Computed values

glassy InGaZnO4, O atom (bonded to 2 In and 1 Zn; 3.64 Å from the defect) at an O vacancy holding one H (charge +1; as H on metal; the missing O was bonded to 3 In and 1 Ga; nearest metals In at 1.9 Å, In at 2.1 Å, Ga at 2.4 Å, In at 2.4 Å and Ga at 3.3 Å); DFT (r2SCAN) (remark: such values missed their lab check; a learned potential made the glass; includes a lasting rearrangement of the glass); ¹⁷O quadrupole coupling C_Q (eQV_zz/h): 4.75 MHz; EFG asymmetry parameter η: 0.55